Computed values

Formula  Symmetry  Case  Functional  Remark  Result
reaction SiH3CH3* → CH3* + SiH3* on Ni/Si-terminated NiSi(111) precovered with 5.2 CH3 per nm²  -  simulation cell of 1.16 nm² in the surface plane  harmonic transition-state theory on r2SCAN+rVV10//rev-vdW-DF2  the same calculation in rev-vdW-DF2 missed its lab check on clean surfaces' barriers; the barrier may be too high, as the path starts above the reactants' lowest state; the layer rearranges into a higher form than its reference, and a lower one may exist  log10 of the forward rate constant in s⁻¹ (200 °C) -6.4; log10 of the forward rate constant in s⁻¹ (300 °C) -3.6; log10 of the forward rate constant in s⁻¹ (400 °C) -1.7; log10 of the backward rate constant in s⁻¹ (300 °C, per site at unit coverages) 0.3; log10 of the reaction probability per collision from the gas (300 °C, if the layer doesn't block it) -16.2
breakdown of CC(O)CO already adsorbed on iridium (100) into CCO* and CO*  -  -  harmonic transition-state theory on rev-vdW-DF2  this method missed its lab check on barriers  log10 of the forward rate constant in s⁻¹ (200 °C) 12.0; log10 of the forward rate constant in s⁻¹ (300 °C) 12.2; log10 of the forward rate constant in s⁻¹ (400 °C) 12.4; log10 of the backward rate constant in s⁻¹ (300 °C, per site at unit coverages) -2.7
gas-phase reaction SiCl(CH3)3 + SiF(OSiH3)3 → SiF(CH3)3 + SiCl(OSiH3)3  -  second reactant: a molecular model of a fluoride; surface modeled: silica  ωB97X-D3(BJ)  -  reaction entropy at 298 K and 1 bar 10.3 J/(mol K)
titanium nitride  Fm-3m  close-packed step with a square microfacet (A-step) on the Ti termination of the (111) surface, (112) vicinal model, 6.9 Å terrace width, non-reconstructed one-layer step, energetically preferred edge termination in PBEsol halfway between the chemical potential limits, 3-coordinate N as its lowest-coordinated atom, nitrogen surplus of 1.3 atoms per edge repeat referenced to crystal and terraces  RPBE on rescaled PBEsol geometries  such dipoles came out smaller than the few measured ones  step dipole moment per period (positive if it lowers the work function) 0.433 D
pristine (101) facet of anatase TiO2  -  surface Ti atom (bonded to 5 O, and to N of the adsorbate; 0.8 Å below the adsorbate-free surface's top heavy atom) beside intact adsorbed N2O, adsorbate coverage of 0.86 per nm²  r2SCAN ΔSCF on r2SCAN+rVV10 geometries  its calibration, in a metal, may not carry over; less sure for a transition metal in a compound  core-level Ti 2p3/2 binding energy (from the vacuum level of the adsorbate-free surface, calibrated to one measured line) 463.38 eV
low-cristobalite SiO2(101) carrying 4.9 single (Q³) SiOH groups per 100 Å²  -  reaction Ga-O-H* + AlMe3 → Ga-O-AlMe2* + CH4 (next cycle's ligand exchange; following O-H* + GaMe3 → O-GaMe2* + CH4 and then O-GaMe2* + H2O → O-GaMe(OH)* + CH4 and then O-GaMe(OH)* + H2O → O-Ga(OH)2* + CH4; the grafted Ga is bonded to one O and one OH of the surface), periodic cell with a 1.63 nm² cross section  r2SCAN+rVV10  the starting surface has a lower form  length of the new Al-O bond in the product 1.71 Å
gaseous Mo(NtBu)Br  -  name: bromo(tert-butylimido)molybdenum  binary-encounter-Bethe (BEB) theory on G0W0 levels//ωB97X-D3(BJ)  not checked against measurements  peak total electron-impact ionization cross section 23.8 Å²; electron energy at the peak of the ionization cross section 69 eV
amorphous 2:1:3 indium-gallium-zinc oxide  -  O atom (of a hydroxyl; neighbours Zn at 1.94 Å (which has 4 O), Zn at 2.08 Å (4 O); H at 0.971 Å; 0.97 Å from the defect) at an O vacancy holding two H (charge +2; as one H on metal and a hydroxyl; the missing O was bonded to 4 In; nearest metals In at 2.2 Å, In at 2.2 Å, In at 2.5 Å, Zn at 3.0 Å and In at 3.1 Å)  r²SCAN  not checked against measurements; a learned potential made the glass; includes a lasting rearrangement of the glass; without the cell's charged background, about 0.2 eV higher per unit of positive charge; with the core hole its sign may differ  initial-state O 1s binding-energy shift (relative to its element's mean in the defect-free film) 0.55 eV; initial-state O 1s binding-energy shift (relative to the same atom without the defect) 1.08 eV